Q: What does r²SCAN give for Na₃LuSb₂ [P4₂/nmc]?
A: The magnetic moment is 0.00 μB/atom.